{"formula": "N on O's site in amorphous InGaZnO4 of low density (5.24 g/cm³)", "case": "at an O site originally bonded to Ga at 1.82 Å, Ga at 1.89 Å, Zn at 2.03 Å, Fermi level at the conduction band minimum, against ½N2 and ½O2", "xc": "HSE", "remark": "a learned potential made the glass; not checked against measurements, and a related check on crystals missed; a single hole may be bound too weakly; one site in one model", "formation energy in charge state 0 [eV]": 4.67}
{"formula": "oxygen vacancy point defect in non-crystalline Ga2O3", "case": "mean over sites, Fermi level at the conduction band minimum, against ½O2", "xc": "HSE06 (relaxed in HSE06)", "remark": "a learned potential made the glass; not checked against measurements", "formation energy in charge state +2 [eV]": 5.13, "formation energy in charge state 0 [eV]": 3.92}
{"formula": "Al(CH3CH(CH2)CH3)2 adsorbed on Al-terminated γ-TiAl(110)", "xc": "RPBE//rev-vdW-DF2", "remark": "the same calculation in rev-vdW-DF2 missed its lab check; some starts fell apart, so it may be short-lived", "ΔE_f (vs. Al(s), CH4(g), H2(g)) [eV]": 6.26}
{"formula": "Ru(0001) with adsorbed cyclo-CCCH2CH2CHCHCH2CH", "xc": "rev-vdW-DF2", "remark": "this method missed its lab check", "energy of formation from CH4(g) and H2(g) [eV]": 6.36}
{"formula": "CH adsorbed on Co/Si-terminated CoSi(100) precovered with 13.7 Si per nm²", "case": "1.17 nm² cell", "xc": "RPBE//rev-vdW-DF2", "remark": "the same calculation in rev-vdW-DF2 missed its lab check on clean surfaces", "energy of formation from CH4(g) and H2(g) [eV]": 1.35, "ΔE_ads relative to the clean surface (positive = weaker adsorption) [eV]": -0.37}
{"formula": "O vacancy near the interface of HfO2 on SiO2 on Si(001)", "case": "0.1 Å into the amorphous HfO2 from interface 2, the first interface of SiO2 with HfO2, at a site bonded to 2 Hf + 1 Si, Fermi level at the VBM of Si, against O2 molecules", "xc": "r²SCAN", "remark": "one site in one model; the defect moves or rebonds away from this site; not checked against measurements", "defect formation energy in charge state +1 [eV]": 6.26}
{"formula": "Mo(NH2) bound to the (001) face of β-Mo2N terminated by both molybdenum and nitrogen", "xc": "optB88-vdW//rev-vdW-DF2", "remark": "the same calculation in rev-vdW-DF2 missed its lab check", "ΔE_f (vs. Mo(s), NH3(g), H2(g)) [eV]": 0.44}
{"formula": "interstitial O in amorphous In-Ga-Zn oxide (In:Ga:Zn = 2:1:1)", "case": "at a site where it rests at charge 0 as a peroxide ion, with O bonded to In at 2.25 Å, In at 2.38 Å, In at 2.43 Å, and O bonded to In at 2.27 Å, Ga at 2.34 Å, In at 2.47 Å, Fermi level at the conduction band minimum, against ½O2", "xc": "HISS", "remark": "a learned potential made the glass; not checked against measurements, and a related check on crystals missed; one site in one model; includes a lasting rearrangement of the glass", "formation energy in charge state -2 [eV]": -1.63}
{"formula": "O_i in a-Ga-Zn-O (Ga:Zn = 1:2)", "case": "at a site where it rests at charge 0 as a peroxide ion, with O bonded to Ga at 1.89 Å, Zn at 1.98 Å, and O bonded to Zn at 1.96 Å, Zn at 1.98 Å, Fermi level at the conduction band minimum, against ½O2", "xc": "HISS", "remark": "a learned potential made the glass; not checked against measurements, and a related check on crystals missed; a single hole may be bound too weakly; one site in one model", "formation energy in charge state -1 [eV]": -0.90}
{"formula": "CH_ads on molybdenum (111)", "xc": "r2SCAN+rVV10//rev-vdW-DF2", "remark": "the same calculation in rev-vdW-DF2 missed its lab check", "energy of formation from CH4(g) and H2(g) [eV]": 0.63}
{"formula": "CH3CHOH_ads on tungsten (110)", "xc": "r2SCAN+rVV10//rev-vdW-DF2", "remark": "the same calculation in rev-vdW-DF2 missed its lab check", "E_f [CH4(g)/H2O(g)/H2(g) reference] [eV]": 0.89}
{"formula": "STHs (O-O peroxide defect, q = +2) in a-In-Ga-O (In/Ga = 1/1)", "case": "on atoms within a few Å of an O site at the top of the valence band, originally bonded to Ga at 1.85 Å, In at 2.06 Å, In at 2.16 Å, Fermi level at the conduction band minimum, against the perfect film", "xc": "DD-PBE0", "remark": "a learned potential made the glass; not checked against measurements, and a related check on crystals missed; one site in one model", "formation energy in charge state +2 [eV]": 4.14}